GGA-PBEsol gives scheelite-type CaSeO<sub>4</sub> (cell parameters taken from CaMoO<sub>4</sub>) a theoretical smallest direct gap of 3.342 eV.